DFT results

With PBEsol+DMFT, we obtain for Nb3Ti3C2As2 [No. 8] a calculated energy band gap of 0.00 eV.

Calculations on magnesium replacing thallium (MgTl) in TlCl (thallium(I) chloride) [No. 225] (1 out of 16) with r2SCAN meta-GGA yield a substitutional energy of -0.46 eV.